Calculated properties

When Ag2ZnTiSe4 (C2, monoclinic) is calculated with r2SCAN meta-GGA, the electron effective mass is 0.79 m_e.
When As on the Sn site (As(Sn)) (site 2 of 4) in Sn8GeSi7 (P-4, tetragonal) (1/16 substitution) is calculated with r2SCAN meta-GGA, the lattice constant a is 6.018 Å, the lattice constant c is 11.86 Å, the mean distance from the doped site to its 4 nearest neighbours is 2.625 Å and the change in volume per atom is -1.072 %.
When a neutral Te monovacancy (V(Te)) (site 8 of 8) in CdZn7Te8 (P3m1, trigonal) (cell size N_atoms = 48) is calculated with HISS, the computed widest gap near the Fermi level is 2.207 eV and the computed gap between filled and empty levels is 2.207 eV.
We ran DFT (PBEsol) on a neutral Pd vacancy (site 1 of 5) in ZrPd12Bi3 (P4/mmm) (32-atom cell, from the pure elements) and found that its formation energy is 2.27 eV.
When Hf on the Ta site (Hf(Ta)) (site 2 of 3) in Ta2NbW3 (C2/m, monoclinic) (1/12 substitution) is calculated with r2SCAN meta-GGA, the substitution energy is 0.77 eV.
We ran HSE06 hybrid DFT on Ga3Al3B2P8 (R3m, rhombohedral) (remark: doubtful: it includes the strain energy of another functional's geometry) and found that its formation energy is -0.39 eV/atom.
When the (100) surface of Au2Ag (Pnma) (11.6 Å film) is calculated with DFT (PBEsol), the surface energy is 1.26 J/m2.
We ran DFT (PBEsol) on a TiCrMnAl(110) slab (F-43m, cubic) (6.3 Å slab) (remark: doubtful) and found that its density of states within about 0.2 eV of the Fermi level is 1.177 states/eV per atom, its spin polarisation near the Fermi level is -11.82 % and its largest spin moment on one atom is 2.662 μB.
We ran DFT (PBEsol) on a neutral Ga interstitial (Ga(i)) in In3GaN4 (I-42m, tetragonal) (vs. pure elements, 32 atoms/cell) and found that its formation energy is 5.11 eV.
When Hg2AlGa3Se4Te4 (C2, monoclinic) is calculated with HSE06 hybrid DFT, the mean distance from Ga to its 4 nearest neighbours is 2.532 Å and the mean distance from Al to its 4 nearest neighbours is 2.518 Å.
When YbVO3 (Pnma, orthorhombic) is calculated with HSE12, the magnetic moment is 0.20 μB/atom.
We ran r2SCAN meta-GGA on a BaCu2Si(010) slab (Pmmn, orthorhombic) (13.1 Å slab) and found that its mean distance to the nearest neighbour is 2.568 Å, its distance between the film's outermost nuclei is 11.92 Å and its shortest distance between two atoms is 2.336 Å.
When Zr2TiCo3Cu6 (Fmmm, orthorhombic) is calculated with DFT (PBEsol), the bulk modulus is 174 GPa.
We ran r2SCAN+D3(BJ)-ATM on a MgVN2(11-20) slab (R-3m, rhombohedral) (7.2 Å slab) and found that its computed band gap is 0.00 eV.
We ran r2SCAN+SOC on a neutral C antisite on the N site (C(N)) in NbMoCN (P-6m2, hexagonal) (cell size N_atoms = 32) and found that its density of states within about 0.4 eV of the Fermi level is 0.377 states/eV per atom.
We ran vdW-DF3-opt1 on a neutral Zn monovacancy (V(Zn)) (6-fold site) in MgCu6Zn6 (P6/mmm, hexagonal) (vs. pure elements, 39 atoms/cell) (remark: doubtful: it includes the strain energy of another functional's geometry) and found that its formation energy is 1.14 eV.